Calculated properties

HSE06+SOC gives holes in KMgBO<sub>3</sub> (P2<sub>1</sub>3, #198) (remark: The holes are so heavy that they may hop rather than move in bands, which the calculation assumes) a Seebeck coefficient at 900 K and a carrier concentration of 1e+18 cm⁻³ of 836 uV/K, a Seebeck coefficient at 900 K and a carrier concentration of 1e+19 cm⁻³ of 638 uV/K, a Seebeck coefficient at 900 K and a carrier concentration of 1e+20 cm⁻³ of 439 uV/K and a Seebeck coefficient at 900 K and a carrier concentration of 1e+21 cm⁻³ of 238 uV/K.
HSE06+SOC gives holes in delafossite CuInO<sub>2</sub> a Seebeck coefficient at 900 K and a carrier concentration of 1e+18 cm⁻³ of 856 uV/K, a Seebeck coefficient at 900 K and a carrier concentration of 1e+19 cm⁻³ of 658 uV/K, a Seebeck coefficient at 900 K and a carrier concentration of 1e+20 cm⁻³ of 459 uV/K and a Seebeck coefficient at 900 K and a carrier concentration of 1e+21 cm⁻³ of 261 uV/K.